Y4GeBi2Te (P2/m) | HSE | mean density of states in a window of roughly ±0.4 eV centred on E_F: 0.146 states/eV per atom